First-principles data

compound, space group, case, functional, mean NN distance [Å], vertical distance between the film's topmost and bottommost nuclei [Å], closest atom–atom distance [Å]
Fe3C2(110), I4/mmm, d_slab = 8.0 Å, PBE, 1.875, 6.160, 1.817